First-principles data

- Al₂O₃ on the cation-terminated (001) face of In₀.₅Ga₀.₅As, As atom (bonded to 2 Ga at 2.44 to 2.48 Å and 2 In at 2.60 to 2.64 Å; 2.1 Å into the In0.5Ga0.5As from the interface) in a stack: r²SCAN ΔSCF on HSE06 geometries (remark: atoms' shifts narrowly missed their lab check; one small model of the interface; the alloy is an ordered stand-in) As 3d binding energy shift relative to the average inside the In₀.₅Ga₀.₅As layer -0.29 eV
- zinc-blende GaAs, F-for-As substitution, charge +2, atom: As with 4 Ga at 2.39 to 2.49 Å, 4.7 Å from the defect: PBEsol ΔSCF on r²SCAN geometries (remark: such values missed their lab check; one k-point can split like atoms by about 0.3 eV) As 3d XPS chemical shift relative to the defect-free host 0.53 eV
- As-terminated GaAs(001)/Al₂O₃ heterostructure, As atom (bonded to 2 Ga at 2.49 to 2.54 Å and 1 As at 2.53 Å; 0.8 Å into the GaAs from the interface) in a stack: HSE06 ΔSCF (remark: atoms' shifts narrowly missed their lab check; one small model of the interface) As 3d binding energy shift relative to the average inside the GaAs layer 0.22 eV
- low quartz (SiO₂), As-for-O substitution, charge -1, atom: As with 2 Si at 2.18 to 2.19 Å, part of the defect: r²SCAN ΔSCF (remark: such values missed their lab check) ΔE_B(As 3d) relative to As_Si (q = +1) -9.10 eV, As 3d BE shift due to initial-state effects, relative to the As-on-Si defect at q = +1 -8.94 eV, final-state relaxation contribution to the As 3d BE shift (reference: As on the Si sublattice at charge +1) -0.16 eV
- 4H-SiC, complex formed by an As-for-Si substitution and a N-for-C substitution, 4H polytype, charge 0, on the Si site with 4 C at 1.88 to 1.89 Å and the C site with 4 Si at 1.88 to 1.90 Å, atom: As with 3 C at 1.96 to 1.98 Å, part of the defect: PBEsol ΔSCF on r²SCAN geometries (remark: such values missed their lab check) ΔE_B(As 3d) relative to As_Si (q = +1) -1.99 eV
- zinc-blende AlAs, O-for-As substitution, charge -1, atom: As with 4 Al at 2.45 to 2.86 Å, 3.4 Å from the defect: PBEsol ΔSCF on r²SCAN geometries (remark: such values missed their lab check) As 3d XPS chemical shift relative to the defect-free host -0.56 eV
- CuAu-type InGaAs₂, Sn-for-In substitution, In and Ga in alternate (001) planes (the real alloy is mostly random), charge +1, atom: As with 2 Ga at 2.52 Å, 1 Sn at 2.62 Å and 1 In at 2.65 Å, 2.6 Å from the defect: PBEsol ΔSCF on r²SCAN geometries (remark: such values missed their lab check; one k-point can split like atoms by about 0.3 eV) As 3d XPS chemical shift relative to the defect-free host 0.46 eV
- diamond-cubic Ge in Fd-3m, complex formed by an As substitutional and an As substitutional, at the measured lattice, charge 0, atom: As with 3 Ge at 2.47 Å, part of the defect: r²SCAN ΔSCF (remark: such values missed their lab check; one k-point can split like atoms by about 0.3 eV) ΔE_B(As 3d) relative to As_Ge (q = +1) -0.98 eV, As 3d BE shift due to initial-state effects, relative to the As-on-Ge defect at q = +1 -1.05 eV, final-state relaxation contribution to the As 3d BE shift (reference: As on the Ge sublattice at charge +1) 0.07 eV